At the PBEsol level, Ta₄NbW₅ in Cmmm, orthorhombic (remark: doubtful) shows an enthalpy of mixing ΔH_mix from the I4/mmm end members Ta₂W₃ and Ta₂Nb₃ of 4.316 meV per atom.